DFT results

clean (1̄11) face of HfO₂ in the monoclinic phase, C atom (in C9H24HfN3; bonded to 3 H and N; C-N 1.46 Å) of the adsorbed product of the step Hf(NEtMe)4 → Hf(NEtMe)3* + NEtMe*, coverage 0.76 × 10¹⁴ cm⁻² / HSE06 ΔSCF on r2SCAN+rVV10 geometries (remark: not checked against measurements; the product may have lower forms) / C 1s core-level shift relative to C bonded to 3 H and one N in gas-phase Hf(NEtMe)4 -0.30 eV
OH-terminated amorphous SiO₂ (4.1 OH nm⁻²), C atom (in C3H8ClOSi; bonded to 2 H and 2 C) of the adsorbed product of the step O-Si(nPr)Cl2* + H2O → O-Si(nPr)Cl(OH)* + HCl (earlier: Si(nPr)Cl3 binds at O-H and loses Cl as HCl), coverage 0.69 × 10¹⁴ cm⁻² / r2SCAN ΔSCF on r2SCAN+rVV10 geometries (remark: not checked against measurements; one small patch, and a learned potential made the glass; the surface is metastable, as it has a lower form; the product may have lower forms) / core-level C 1s binding-energy shift (relative to C bonded to 2 H and 2 C in gaseous Si(nPr)Cl3) -0.68 eV / initial-state part of the C 1s shift (relative to C bonded to 2 H and 2 C in gaseous Si(nPr)Cl3) -0.13 eV / final-state (screening) part of the C 1s shift (relative to C bonded to 2 H and 2 C in gaseous Si(nPr)Cl3) -0.55 eV